Calculated properties

When the reaction Al(acac)(CH3)2* → Al(acac)(CH3)* + CH3* on Co(0001) (acac: acetylacetonate) is calculated with optB88-vdW//rev-vdW-DF2 (remark: the same calculation in rev-vdW-DF2 missed its lab check; no saddle, as the path falls straight to the products), the proposed-path barrier height above the adsorbed initial state is 0.04 eV and the highest energy on the proposed pathway, relative to the vapour-phase reactant is -1.24 eV. We ran r2SCAN-D4//ωB97X-D3(BJ) on the gas-phase abstraction Ir(EtCp)(chd) + H → Ir(cyclo[CH2CHCHCHCHCH])(EtCp) + H2 (chd: 1,3-cyclohexadiene) (remark: the same calculation in ωB97M-V missed its lab check on activation energies) and found that its activation enthalpy at 298 K relative to the separated reactants on the doublet surface is -14.7 kJ/mol. When the reaction Rh(MeCp)(chd)* + O* → Rh(cyclo[CH2CHCHCHCHCH])(MeCp)* + OH* on Rh(211) (chd: 1,3-cyclohexadiene) is calculated with r2SCAN+rVV10//rev-vdW-DF2 (remark: the same calculation in rev-vdW-DF2 missed its lab check; the slab's lower magnetic state isn't used), the activation energy E_a (reference: reactants adsorbed separately) is 1.30 eV. We ran ωB97X-D3(BJ) on gaseous Si5H12 (name: neopentasilane) and found that its Si-Si distance (center to ligand) is 2.321 Å, its smallest Si-Si-Si angle (at the central atom) is 109 degrees and its largest Si-Si-Si angle (at the central atom) is 110 degrees. When an O atom (bonded to 2 In and 1 Zn; 3.28 Å from the defect) at an O vacancy holding one H (charge -1; as H on metal; the missing O was bonded to 1 In, 1 Ga and 2 Zn; nearest metals Ga at 1.7 Å, Zn at 1.9 Å, In at 2.4 Å, Zn at 2.5 Å and Ga at 3.5 Å) in amorphous InGaZnO4 (cooled at 3 K/ps) is calculated with LAK on r2SCAN geometries (remark: such values missed their lab check; a learned potential made the glass; it may ionize in a larger cell; metals trap two of the electrons, and in HSE06 such forms are almost never as stable as charge +1), the nuclear quadrupole coupling constant C_Q of ¹⁷O is 5.17 MHz. We ran RPBE on r2SCAN+rVV10 geometries on isolated Pd atom on defective free-standing ML 1H-WSe2 (one V_Se, upper Se sublayer) (remark: the same calculation in r2SCAN+rVV10 missed its lab check) and found that its E_b at the lowest-energy site, relative to the free atom (positive = bound) is 3.29 eV, its E_TS − E_free atom for penetration through the sheet is 1.93 eV, its lowest-energy-site energy with respect to an adatom on the pristine monolayer is -2.13 eV and its energy at the through-sheet saddle point with respect to an adatom on the defect-free sheet is 3.09 eV. We ran rev-vdW-DF2//r2SCAN+rVV10 on the reaction Si-H* + MoOCl4 → Si-Cl* + MoHOCl3 on α-cristobalite SiO2(101) with 4.9 Si-H per nm² (1.63 nm² cell) (remark: not checked against measurements) and found that its reaction energy before product desorption, relative to the separated reactants is -0.52 eV, its net reaction energy with reactants and products at infinite separation is -0.24 eV and its gaseous product desorption energy is 0.27 eV. We ran r2SCAN+rVV10 on the reaction [C6H5N]H* + SiH3(NiPr2) → [C6H5N]SiH3* + HNiPr2 (SiH3(NiPr2) = (diisopropylamino)silane) at a full inhibitor layer of aniline (bound by aniline → C6H6N* + ½ H2; 2.6 per nm²) on bare (110) face of molybdenum (simulation cell cross-section 1.54 nm²) (remark: an unconfirmed saddle) and found that its atoms-in-molecules (AIM) charge of the reacting H atom at the transition state is 0.43 e and its atoms-in-molecules (AIM) charge of the reacting Si atom at the transition state is 2.79 e.